aqueous equilibrium [Sb(OH)3] + HSO4⁻ + H⁺ ⇌ [Sb(SO4)(OH)(H2O)2], ligand, in any protonation state: sulfate by r²SCAN-D4/SMD//B3LYP-D4 with no outer waters and a literature proton hydration energy (remark: not checked against measurements, and ωB97M-V/SMD's mean absolute error on binding constants is 8.1 log units) -> log10 equilibrium constant (25 °C) -3.2
B-substituted wurtzite AlN (8.33% cation-site substitution), (0001) film, in-plane biaxial strain +1%, a single quasi-random Al44B4N48 configuration by PBEsol (remark: not checked against measurements) -> ε_⊥^S (static, E ⊥ c) 8.81, c-axis static dielectric constant, strain-clamped 10.38
elementary step SiCl3* + * → SiCl2* + Cl* on Mo3Si(110) with Si termination by harmonic transition-state theory on r²SCAN+rVV10//rev-vdW-DF2 (remark: the same calculation in rev-vdW-DF2 missed its lab check on barriers) -> decadic logarithm of the forward rate coefficient in s⁻¹ at 200 °C 8.7, decadic logarithm of the forward rate coefficient in s⁻¹ at 300 °C 9.4, decadic logarithm of the forward rate coefficient in s⁻¹ at 400 °C 10.0, log10 of the reverse reaction rate per site in s⁻¹ at unit coverages and 300 °C 10.0
the gas-phase dissociative electron attachment e⁻ + SbCl2Br → SbCl2⁻ + Br by CCSD(T)//ωB97X-D3(BJ) (remark: not checked against measurements; a ground state's spin is unsure) -> thermodynamic threshold (T = 0 K) 0.88 eV
L12 TaRh3 by r2SCAN (remark: not checked against measurements) -> Fermi surface area (both spin channels included) 30.6 Å⁻², v_F (Fermi-surface average) 6.48 ×10⁵ m/s, g(E_F), electronic density of states per atom at the Fermi level 0.465 states/(eV atom)
lead monosulfide [Fm-3m, #225], γ-line for a rigid shift of 1/2[110] on the (001) plane, glide plane in the 2.99 Å interlayer gap by r2SCAN (remark: not checked against measurements) -> unstable SFE with out-of-plane relaxation only 258 mJ/m², fraction of the full slip at which the generalized stacking fault energy peaks, relaxed only along the normal 0.5, τ_max (relaxed only along the normal) 2.11 GPa
elementary step CH3C(O)2CHC(CH3)O* + O* → CH3C(O)2CHC(CH2)O* + OH* on Rh(211) by RPBE//rev-vdW-DF2 -> E_a relative to separately adsorbed reactants 1.02 eV
non-crystalline In2O3, O atom (bonded to 4 In; 3.55 Å from the defect) at an O vacancy holding one H (charge +1; as H on metal; the missing O was bonded to 3 In; nearest metals In at 2.0 Å, In at 2.2 Å, In at 2.5 Å, In at 3.2 Å and In at 3.7 Å) by HSE06 on r²SCAN geometries (remark: such values missed their lab check; a learned potential made the glass) -> oxygen-17 quadrupolar coupling C_Q 2.56 MHz
Mo(OH)N* on the Mo/N-terminated β-Mo2N(001) surface by rev-vdW-DF2 -> shortest bond between an Mo atom of the adsorbate and an Mo atom of the surface 2.62 angstrom, nearest surface Mo distance from adsorbate N 1.98 angstrom, nearest surface Mo distance from adsorbate O 2.18 angstrom, internal Mo-N bond length of the adsorbate 1.79 angstrom, internal Mo-O bond length of the adsorbate 2.05 angstrom, internal O-H bond length of the adsorbate 0.97 angstrom
adsorbed cyclo[CH(SiH)CHCHCHCH] on the Si-terminated NbSi2(10-12) surface by r²SCAN+rVV10//rev-vdW-DF2 (remark: the same calculation in rev-vdW-DF2 missed its lab check) -> formation energy taking SiH4(g), CH4(g) and H2(g) as reference states 5.19 eV
native copper oxide modeled as Cu2O(100) with 5.6 bridging OH nm⁻², Mo(CO)6 adsorbed, 1.43 nm² surface unit cell by transition-state theory on HSE06-D3(BJ)//r²SCAN+rVV10 (remark: not checked against measurements) -> Arrhenius E_des for intact molecular desorption at 250 °C 0.56 eV, log10 of the molecular desorption rate constant in s⁻¹ at 150 °C 10.1, log10 of the molecular desorption rate constant in s⁻¹ at 250 °C 11.4, log10 of the molecular desorption rate constant in s⁻¹ at 350 °C 12.2, log10 of the molecular desorption rate constant in s⁻¹ at 450 °C 12.8
adsorbate-free Ru (0001) facet, N atom (bonded to 2 C and Si, and to Ru of the surface) of intact adsorbed SiMe3(NMe2), areal coverage of 0.99 per square nanometer by PBEsol ΔSCF on r²SCAN+rVV10 geometries (remark: its lab check passed, but had no case like this) -> BE(N 1s) relative to the Fermi edge with single-line experimental calibration 399.43 eV
OH-terminated α-cristobalite SiO2(101), 4.9 single SiOH/nm², reaction O-H* + Si2Cl6 → O-Si(SiCl3)Cl2* + HCl (first ligand exchange; SiCl3 = trichlorosilyl), surface cell area 1.63 nm² by transition-state theory on r²SCAN+rVV10 (remark: this method missed its lab check on barriers) -> common logarithm of the barrier-crossing frequency per free site, in s⁻¹, from the gas at 1 Torr and 100 °C -2.5, common logarithm of the barrier-crossing frequency per free site, in s⁻¹, from the gas at 1 Torr and 200 °C -2.2, common logarithm of the barrier-crossing frequency per free site, in s⁻¹, from the gas at 1 Torr and 300 °C -1.9, common logarithm of the barrier-crossing frequency per free site, in s⁻¹, from the gas at 1 Torr and 400 °C -1.7, log10 k (s⁻¹) for barrier crossing from the adsorbed state, 100 °C 2.7, log10 k (s⁻¹) for barrier crossing from the adsorbed state, 200 °C 4.6
Si(100)-(2×1) with coadsorbed OH and H (one pair per dimer, all OH along one edge of the dimer row), band of the antisymmetric Hf-Cl stretch of Cl bonded to Hf (one mode per cell) at the reacting site after the step O-H* + HfCl4 → O-HfCl3* + HCl, 1.2 nm² supercell by PBEsol (remark: not checked against measurements; the product may have lower forms; less sure, as it couples to atoms that were held) -> out-of-plane IR intensity per cell 20 km/mol
Pca2₁ ZrO2 with 12.5% Bi on cation sites, compensated by vacancies on 3.12% of O sites, stress-free, one Zr28Bi4O62 SQS, most favourable unconstrained ferroelectric reversal path identified in a cell of 32 f.u. by PBEsol (remark: not checked against measurements) -> polarisation switching barrier 59.4 meV per formula unit
amorphous In-Ga-Zn oxide (In:Ga:Zn = 2:1:3), Zn atom (bonded to 4 O; to 5 O without the defect; 3.03 Å from the defect) at an O vacancy holding two H (charge 0; as two H on metals; the missing O was bonded to 1 In and 2 Zn; nearest metals Zn at 2.2 Å, In at 2.2 Å, Zn at 2.4 Å, In at 2.9 Å and Zn at 3.2 Å) by HSE06 on r²SCAN geometries (remark: such values missed their lab check; a learned potential made the glass) -> C_Q(⁶⁷Zn) -14.4 MHz